Simulation summary

formula	symmetry	functional	remark	result
Fe4LuBaO7	P21	r2SCAN+U and HSE06	signs depend on the cell's orientation	piezoelectric strain coefficient (d14) 4.6 pC/N; piezoelectric strain coefficient (d16) -12.8 pC/N; piezoelectric strain coefficient (d21) -5.2 pC/N; piezoelectric strain coefficient (d22) 0.0 pC/N; piezoelectric strain coefficient (d23) 5.1 pC/N; piezoelectric strain coefficient (d25) 12.8 pC/N
Nb2P4O15	P21	r²SCAN	signs depend on the cell's orientation	piezoelectric strain coefficient (d34) 1.1 pC/N; piezoelectric strain coefficient (d36) -0.9 pC/N
CdBeSi2P4	I-4	r²SCAN	signs depend on the cell's orientation	piezoelectric strain coefficient (d14) 0.7 pC/N; piezoelectric strain coefficient (d15) -0.4 pC/N; piezoelectric strain coefficient (d31) 0.2 pC/N; piezoelectric strain coefficient (d36) 1.3 pC/N
BiSb3Te6	Cm	r2SCAN+rVV10 and r2SCAN	signs depend on the cell's orientation	piezoelectric strain coefficient (d11) -2.6 pC/N; piezoelectric strain coefficient (d12) 0.8 pC/N; piezoelectric strain coefficient (d13) -0.2 pC/N; piezoelectric strain coefficient (d15) 0.2 pC/N; piezoelectric strain coefficient (d24) -7.3 pC/N; piezoelectric strain coefficient (d26) -5.4 pC/N
NaSr3Be3(BO3)3F4	R3m	r²SCAN	signs depend on the cell's orientation	piezoelectric strain coefficient (d15) 3.0 pC/N; piezoelectric strain coefficient (d22) 11.3 pC/N; piezoelectric strain coefficient (d31) 0.6 pC/N; piezoelectric strain coefficient (d33) -0.5 pC/N
Ru2SeS3	P21	r²SCAN	signs depend on the cell's orientation	piezoelectric strain coefficient (d34) 0.3 pC/N; piezoelectric strain coefficient (d36) 0.2 pC/N
NaH4PO8S	P21	r2SCAN+rVV10 and r2SCAN	signs depend on the cell's orientation	piezoelectric strain coefficient (d14) -3.4 pC/N; piezoelectric strain coefficient (d16) 10.2 pC/N; piezoelectric strain coefficient (d21) 1.8 pC/N; piezoelectric strain coefficient (d22) 14.3 pC/N; piezoelectric strain coefficient (d23) -8.1 pC/N; piezoelectric strain coefficient (d25) -2.2 pC/N
TeSe3O9	Cc	r²SCAN	signs depend on the cell's orientation	piezoelectric strain coefficient (d11) -30.6 pC/N; piezoelectric strain coefficient (d12) -12.0 pC/N; piezoelectric strain coefficient (d13) 13.6 pC/N; piezoelectric strain coefficient (d15) 7.2 pC/N; piezoelectric strain coefficient (d24) 12.0 pC/N; piezoelectric strain coefficient (d26) -22.4 pC/N
Cu2C5NH4SCl	Pc	r²SCAN	signs depend on the cell's orientation	piezoelectric strain coefficient (d11) 9.9 pC/N; piezoelectric strain coefficient (d12) -3.1 pC/N; piezoelectric strain coefficient (d13) -0.3 pC/N; piezoelectric strain coefficient (d15) 4.9 pC/N; piezoelectric strain coefficient (d24) 0.4 pC/N; piezoelectric strain coefficient (d26) -0.5 pC/N
TiMnPtAl	F-43m	r²SCAN	signs depend on the cell's orientation	piezoelectric strain coefficient (d14) -11.3 pC/N
Fe4YLa3O12	Pm	r2SCAN+U and HSE06	signs depend on the cell's orientation	piezoelectric strain coefficient (d31) 0.9 pC/N; piezoelectric strain coefficient (d32) -0.3 pC/N; piezoelectric strain coefficient (d33) -1.0 pC/N; piezoelectric strain coefficient (d35) -0.5 pC/N
Lu5Gd3O12	P1	r2SCAN and HSE06	signs depend on the cell's orientation	piezoelectric strain coefficient (d11) 0.1 pC/N; piezoelectric strain coefficient (d12) 0.0 pC/N; piezoelectric strain coefficient (d13) 0.1 pC/N; piezoelectric strain coefficient (d14) 0.0 pC/N; piezoelectric strain coefficient (d15) 0.0 pC/N; piezoelectric strain coefficient (d16) 0.1 pC/N
CdZn3O4	Pmn21	r²SCAN	signs depend on the cell's orientation	piezoelectric strain coefficient (d15) 16.8 pC/N; piezoelectric strain coefficient (d24) 17.3 pC/N; piezoelectric strain coefficient (d31) 7.8 pC/N; piezoelectric strain coefficient (d32) 8.0 pC/N; piezoelectric strain coefficient (d33) -16.1 pC/N
Zn2GeSe4	I-42m	r²SCAN	signs depend on the cell's orientation	piezoelectric strain coefficient (d14) -0.9 pC/N; piezoelectric strain coefficient (d36) -3.7 pC/N
Ag2CdGeS4	I-42m	r²SCAN	signs depend on the cell's orientation	piezoelectric strain coefficient (d14) -15.9 pC/N; piezoelectric strain coefficient (d36) -9.7 pC/N
AlGaO3	Pna21	r²SCAN	signs depend on the cell's orientation	piezoelectric strain coefficient (d15) -6.3 pC/N; piezoelectric strain coefficient (d24) -2.9 pC/N; piezoelectric strain coefficient (d31) -0.1 pC/N; piezoelectric strain coefficient (d32) 1.7 pC/N; piezoelectric strain coefficient (d33) -2.5 pC/N
Cu2MgP2O8	P1	r2SCAN and HSE06	signs depend on the cell's orientation	piezoelectric strain coefficient (d11) -2.6 pC/N; piezoelectric strain coefficient (d12) 3.3 pC/N; piezoelectric strain coefficient (d13) 3.0 pC/N; piezoelectric strain coefficient (d14) -3.9 pC/N; piezoelectric strain coefficient (d15) 0.3 pC/N; piezoelectric strain coefficient (d16) 2.9 pC/N
Si2BP	I-42d	r²SCAN	signs depend on the cell's orientation	piezoelectric strain coefficient (d14) 1.5 pC/N; piezoelectric strain coefficient (d36) 1.8 pC/N
BaAu2SnSe4	C2221	r2SCAN+rVV10 and r2SCAN	signs depend on the cell's orientation	piezoelectric strain coefficient (d14) 5.9 pC/N; piezoelectric strain coefficient (d25) 3.2 pC/N; piezoelectric strain coefficient (d36) -4.2 pC/N
orthorhombic ZnGeN2	Pna21	r²SCAN	signs depend on the cell's orientation	piezoelectric strain coefficient (d15) -3.6 pC/N; piezoelectric strain coefficient (d24) -2.9 pC/N; piezoelectric strain coefficient (d31) -1.3 pC/N; piezoelectric strain coefficient (d32) -1.5 pC/N; piezoelectric strain coefficient (d33) 2.4 pC/N
germanium(IV) nitride	I-43d	r²SCAN	signs depend on the cell's orientation	piezoelectric strain coefficient (d14) -1.5 pC/N
In2ZnTe3Se	P1	r2SCAN+rVV10 and r2SCAN	signs depend on the cell's orientation	piezoelectric strain coefficient (d21) 1.2 pC/N; piezoelectric strain coefficient (d22) -1.7 pC/N; piezoelectric strain coefficient (d23) 0.5 pC/N; piezoelectric strain coefficient (d24) 3.4 pC/N; piezoelectric strain coefficient (d25) -6.1 pC/N; piezoelectric strain coefficient (d26) -0.2 pC/N
lithium beryllium silicate	Pc	r²SCAN	signs depend on the cell's orientation	piezoelectric strain coefficient (d11) 4.2 pC/N; piezoelectric strain coefficient (d12) -1.0 pC/N; piezoelectric strain coefficient (d13) -3.0 pC/N; piezoelectric strain coefficient (d15) 1.6 pC/N; piezoelectric strain coefficient (d24) -1.6 pC/N; piezoelectric strain coefficient (d26) -4.0 pC/N
MnSrTeO6	P312	r2SCAN+U and HSE06	signs depend on the cell's orientation	piezoelectric strain coefficient (d14) -3.2 pC/N; piezoelectric strain coefficient (d22) -2.5 pC/N